Simulation summary

With HSE06, we obtain for Sc5AgSeS7 [R3m, rhombohedral] an excess enthalpy over a mechanical mixture of F-43m Sc5AgS8 and F-43m Sc5AgSe8 of 1.524 meV per atom.